DFT results

* Cd3Zn2Se3TeS [No. 8]: PBEsol+D3(BJ) (remark: doubtful: it includes the strain energy of another functional's geometry) excess enthalpy over a mechanical mixture of Cm Cd3Zn2Se3Te2 and Cm Cd3Zn2Se3S2 7.224 meV atom⁻¹